Computed values

PBE predicts that monoclinic GeSi2N4 (space group P21/m, monoclinic) has a shortest Si–neighbor distance in the first coordination shell of 1.740 Å and a d_max from Si to its first coordination shell of 1.762 Å.